Calculated properties

Formula; Space group; Case; Theory; Result
rhombohedral AgPbZrNbO6; R3; -; DD-RSH-CAM with spin-orbit coupling; theoretical band gap 4.52 eV
tetragonal Zn2SnS4; I-4; -; r²SCAN; theoretical min. direct gap 1.94 eV
hexagonal Ni3ZnGaGe; P-6m2; spin-orbit: if heavy; phonons alone in r2SCAN, at 300 K; "r2SCAN electron-phonon resistivity at 300 K, SOC-corrected where applicable 8.97 μΩ-cm; electron MFP at 300 K (r²SCAN, incl. SOC correction if any) 11.6 nm"
Zn3BeSe4; I-42m; -; r²SCAN; K0 69 GPa